DFT results

Rb$_{2}$TeO$_{3}$ (C2/m, No. 12), -2% equibiaxial strain in (010) / PBEsol / elastic strain energy 2.523 meV per atom / average in-plane stress (tensile positive) -0.783 GPa
HfWS$_{4}$ (P-6m2, No. 187), -1.6% equibiaxial strain in (0001) / rev-vdW-DF2 / elastic strain energy 8.039 meV per atom / average in-plane stress (tensile positive) -4.044 GPa
Hg$_{4}$MgS$_{5}$ (I-4, No. 82), +3% [110] uniaxial strain, lateral dimensions fixed / r2SCAN / elastic strain energy 5.463 meV per atom / uniaxial tensile stress (negative in compression) 2.347 GPa
ZnMgPI (P3m1, No. 156), +0.8% equibiaxial strain in (0001) / PET-OMat-S (machine-learned potential) / elastic strain energy 1.055 meV per atom / average in-plane stress (tensile positive) 0.702 GPa
Na2MoO4 (Fd-3m), -0.75% biaxial strain in the (111) plane / PBE / elastic strain energy 0.572 meV per atom / average in-plane stress (tensile positive) -0.705 GPa
TaRb$_{3}$O$_{8}$ (I-42m, No. 121), [100] axis strained uniaxially by -1.2% / LDA / elastic strain energy 0.665 meV per atom / uniaxial tensile stress (negative in compression) -0.966 GPa
SiGe (Imm2, No. 44), [100] axis strained uniaxially by +1.6% / Tersoff (force field) / elastic strain energy 2.437 meV per atom / uniaxial tensile stress (negative in compression) 2.302 GPa
Zn$_{2}$CdMgTe$_{4}$ (Cm, No. 8), +1.5% equibiaxial strain in (001) / PET-OMat-S (machine-learned potential) / elastic strain energy 2.564 meV per atom / average in-plane stress (tensile positive) 0.827 GPa
CoMnAs (P4/nmm, No. 129), +2% biaxial strain in (001), no Poisson relaxation / MACE-MPA-0 (machine-learned potential) / elastic strain energy 7.529 meV per atom / average in-plane stress (tensile positive) 4.130 GPa
NbTi$_{5}$ (Pmmm, No. 47), +2.4% equibiaxial strain in (010) / PET-MAD-S 1.6 (machine-learned potential) / elastic strain energy 7.324 meV per atom / average in-plane stress (tensile positive) 2.864 GPa
AlSc$_{2}$YN$_{4}$ (C2, No. 5), +0.75% equibiaxial strain in (100) / PBEsol / elastic strain energy 1.724 meV per atom / average in-plane stress (tensile positive) 3.395 GPa
TiZrCN (P4/mmm), +3% uniaxial strain along [100] / SevenNet-0 (machine-learned potential) / elastic strain energy 9.656 meV per atom / uniaxial tensile stress (negative in compression) 8.983 GPa
Si3C2Ge (Cm), +1.5% biaxial strain in the (001) plane, other dimensions held / r2SCAN (remark: doubtful) / elastic strain energy 5.463 meV per atom
TiSiC$_{2}$ (P6$_{3}$mc, No. 186), +1.5% equibiaxial strain in (0001) / PBE / elastic strain energy 5.196 meV per atom / average in-plane stress (tensile positive) 4.812 GPa
Zn$_{3}$MgO$_{4}$ (Pmm2, No. 25), +1.5% equibiaxial strain in (001) / SCAN / elastic strain energy 2.104 meV per atom / average in-plane stress (tensile positive) 1.742 GPa
PtTiHfSe$_{6}$ (P3m1, No. 156), +4.5% biaxial strain in (0001), no Poisson relaxation / PBE+D3(BJ) / elastic strain energy 39.63 meV per atom / average in-plane stress (tensile positive) 6.075 GPa
SiGe3 (P3m1), +3% biaxial strain in the (0001) plane / PBEsol / elastic strain energy 20.52 meV per atom / average in-plane stress (tensile positive) 4.736 GPa
Ge$_{3}$Si$_{5}$ (Pm, No. 6), [100] axis strained uniaxially by -0.8% / PBE / elastic strain energy 0.609 meV per atom / uniaxial tensile stress (negative in compression) -1.157 GPa
Na2CaOF2 (P4/mmm), +1% uniaxial strain along [001] / PET-MAD-S 1.6+D3(BJ) (machine-learned potential) / elastic strain energy 0.809 meV per atom / uniaxial tensile stress (negative in compression) 1.593 GPa
Zn2SeTe (P-4m2), +1% uniaxial strain along [110] / Stillinger-Weber (force field) / elastic strain energy 0.516 meV per atom / uniaxial tensile stress (negative in compression) 0.652 GPa
B1 LiCl, +2.4% equibiaxial strain in (110) / PBE / elastic strain energy 4.076 meV per atom / average in-plane stress (tensile positive) 1.543 GPa
TaP (I41md), -1.5% uniaxial strain along [100] / PET-OMAD-S (machine-learned potential) / elastic strain energy 2.546 meV per atom / uniaxial tensile stress (negative in compression) -3.533 GPa
TiNbN2 (P4/mmm), +1.6% uniaxial strain along [001] / MACE-MPA-0 (machine-learned potential) / elastic strain energy 4.015 meV per atom / uniaxial tensile stress (negative in compression) 7.546 GPa
CdZn9 (Amm2), -1.5% biaxial strain in the (001) plane / PBEsol (remark: doubtful) / elastic strain energy 2.054 meV per atom
AlGa$_{5}$In$_{2}$N$_{8}$ (Cm, No. 8), +4.5% equibiaxial strain in (100) / PET-OMat-S+D3(BJ) (machine-learned potential) / elastic strain energy 49.67 meV per atom / average in-plane stress (tensile positive) 13.28 GPa
rutile SnO$_{2}$ (P4$_{2}$/mnm, No. 136), -2% equibiaxial strain in (110) / rigid-ion Morse (force field) / elastic strain energy 16.29 meV per atom / average in-plane stress (tensile positive) -11.38 GPa
Pb$_{2}$SiSe$_{4}$ (P2$_{1}$/c, No. 14), +3% [001] uniaxial strain, lateral dimensions fixed / PBE / elastic strain energy 1.701 meV per atom / uniaxial tensile stress (negative in compression) 0.606 GPa
ScAlO3 perovskite (Pnma), -3% uniaxial strain along [001] / MACE-MPA-0 (machine-learned potential) / elastic strain energy 7.848 meV per atom / uniaxial tensile stress (negative in compression) -8.609 GPa
Hg$_{3}$Cd$_{3}$S$_{4}$Se$_{2}$ (Cm, No. 8), +1.6% [100] uniaxial strain, lateral dimensions fixed / PBEsol / elastic strain energy 1.603 meV per atom / uniaxial tensile stress (negative in compression) 1.254 GPa
GaIn$_{2}$As$_{3}$ (Cc, No. 9), [001], [010] shear strain component = +4.5% / PET-MAD-S 1.6 (machine-learned potential) / elastic strain energy 5.669 meV per atom / shear stress 1.508 GPa
CdCl$_{2}$ (R-3m, No. 166), [1-100] axis strained uniaxially by -0.75% / PBE+D3(BJ) / elastic strain energy 0.253 meV per atom / uniaxial tensile stress (negative in compression) -0.321 GPa
ZnMgGe$_{2}$O$_{6}$ (R3, No. 146), +2% equibiaxial strain in (0001) / MACE-MPA-0 (machine-learned potential) / elastic strain energy 10.11 meV per atom / average in-plane stress (tensile positive) 7.731 GPa